* Sc5In6 (space group P4/mmm): DFT-PBEsol density 6.22 g/cm^3, energy relative to the most stable decomposition products 42 meV per atom, electronic DOS g(EF) 0.67 per eV per atom